## Sn3Te4 (R-3m)
r2SCAN+rVV10 results
average surface energy γ_avg of the Wulff particle: 0.29 J/m2
area fraction of the dominant facet family in the Wulff shape: 39 %
equilibrium crystal shape (ECS) flatness: 2.185
particle elongation (Gibbs–Wulff construction): 1
equilibrium crystal shape (ECS) sphericity Ψ: 0.83
formation energy ΔE_f for a 5 nm crystallite: -0.170 eV/atom

## ZnGaSnSb3 (C2221)
r2SCAN+rVV10 results
average surface energy γ_avg of the Wulff particle: 0.69 J/m2
area fraction of the dominant facet family in the Wulff shape: 22 %
equilibrium crystal shape (ECS) flatness: 1.041
particle elongation (Gibbs–Wulff construction): 1.01
equilibrium crystal shape (ECS) sphericity Ψ: 0.96
formation energy ΔE_f for a 5 nm crystallite: 0.042 eV/atom

## Ga2Ni3Ca (P6/mmm)
r2SCAN+rVV10 results
average surface energy γ_avg of the Wulff particle: 1.774 J/m2
equilibrium crystal shape (ECS) flatness: 1
particle elongation (Gibbs–Wulff construction): 1.06
equilibrium crystal shape (ECS) sphericity Ψ: 0.97
formation energy ΔE_f for a 5 nm crystallite: -0.247 eV/atom

## MnFeAl (Pmmm)
r²SCAN results
average surface energy γ_avg of the Wulff particle: 1.80 J/m2
equilibrium crystal shape (ECS) flatness: 1.02
particle elongation (Gibbs–Wulff construction): 1.04
equilibrium crystal shape (ECS) sphericity Ψ: 0.93
formation energy ΔE_f for a 5 nm crystallite: 0.052 eV/atom